Simulation summary

| formula | space group | theory | result | experimental value |
|---|---|---|---|---|
| CsOsO3N | Pnma | HSE06 | computed direct gap Eg^dir 4.40 eV; computed band gap including spin-orbit coupling 4.28 eV; computed SOC-corrected minimum direct gap 4.35 eV | - |
| Fe2TlCs3Cl8 | C2 | HSE06 | computed direct gap Eg^dir 3.83 eV; computed band gap including spin-orbit coupling 3.76 eV | - |
| C10H8Cl2MnN2 | Pban | r2SCAN+rVV10 | computed direct gap Eg^dir 1.43 eV | - |
| Sn2IF3 | C2221 | HSE06 | computed direct gap Eg^dir 3.46 eV; computed band gap including spin-orbit coupling 3.17 eV; computed SOC-corrected minimum direct gap 3.34 eV | - |
| Al11NaO17 | R3m | HSE06 | computed direct gap Eg^dir 6.41 eV; computed band gap including spin-orbit coupling 6.36 eV | Al11NaO17 (β-alumina, P63/mmc): band gap 6.0 eV |
| AlCsPo2 | C2/c | HSE06 | computed direct gap Eg^dir 2.39 eV; computed band gap including spin-orbit coupling 1.86 eV; computed SOC-corrected minimum direct gap 1.86 eV | - |
| SnInCsBr4 | I4mm | HSE06 | computed direct gap Eg^dir 1.65 eV; computed band gap including spin-orbit coupling 1.45 eV; computed SOC-corrected minimum direct gap 1.45 eV | - |
| BaMg2FeH8 | P-3m1 | HSE06 | computed direct gap Eg^dir 3.64 eV; computed band gap including spin-orbit coupling 3.52 eV | - |
| Ni2Mn3VP6O24 | P1 | r2SCAN+U | computed direct gap Eg^dir 0.91 eV | - |
| InIr2Nb2Sb | I-42d | GW (G0W0@r2SCAN) | computed direct gap Eg^dir 0.72 eV; spectral weight of the quasiparticle peak at the VBM 0.78; Z_CBM 0.74; computed band gap including spin-orbit coupling 0.72 eV; computed SOC-corrected minimum direct gap 0.75 eV | - |
| Ga3KCl8 | C2/m | HSE06 | computed direct gap Eg^dir 5.14 eV; computed band gap including spin-orbit coupling 5.06 eV | - |
| V2NbCsO8 | P21/m | HSE06 | computed direct gap Eg^dir 4.03 eV; computed band gap including spin-orbit coupling 4.01 eV | - |